Calculated properties

Q: What does r²SCAN+rVV10 give for an O atom (in C12H29HfO4; bonded to C and Hf; one of 3 alike) of reacted Hf(OiPr)4 (turned into C12H29HfO4 (with H from the slab, on O)) on OH-terminated α-cristobalite SiO2(101) bearing 4.9 single Si–OH groups per square nanometer (coverage 0.61 per nm²) (remark: other products may be lower)?
A: The interatomic distance between bonded O and C atoms is 1.41 Å, the interatomic distance between bonded O and Hf atoms is 1.92 Å and the vertical distance above the highest heavy atom of the adsorbate-free surface is 2.6 Å.

Task: estimate the r²SCAN+rVV10 result for an O atom (in C7H5CoO2; bonded to C, and to Si of the surface) of reacted CoCp(CO)2 (inserted into a surface Si-Si bond) on Si(100)-(2×1) with two F atoms per dimer, one at each end (coverage 0.85 per nm²) (remark: other products may be lower).
Answer: interatomic distance between bonded O and C atoms 1.38 Å, O(adsorbate)-Si(surface) bond distance 1.64 Å and vertical distance above the highest heavy atom of the adsorbate-free surface -0.5 Å

Q: What does r²SCAN+rVV10 give for an O atom (bonded to C and Hf, and to Ti of the surface; one of 4 alike) of intact adsorbed Hf(OMe)4 on clean (100)-oriented TiN surface (coverage 0.86 per nm²)?
A: The interatomic distance between bonded O and C atoms is 1.41 Å, the interatomic distance between bonded O and Hf atoms is 2.06 Å, the O(adsorbate)-Ti(surface) bond distance is 2.21 Å and the vertical distance above the highest heavy atom of the adsorbate-free surface is 2.1 Å.

Q: What does r²SCAN+rVV10 give for an O atom (bonded to C, and to 2 W of the surface; one of 2 alike) of intact adsorbed tricarbonyl(2,3-dimethylbutadiene)ruthenium on pristine W(110) (coverage 0.88 per nm²) (remark: at best metastable, as a reacted form is lower)?
A: The interatomic distance between bonded O and C atoms is 1.36 Å, the shortest O–W_surf bond distance is 2.13 Å, the maximum O–W bond distance to the substrate is 2.30 Å and the vertical distance above the highest heavy atom of the adsorbate-free surface is 1.7 Å.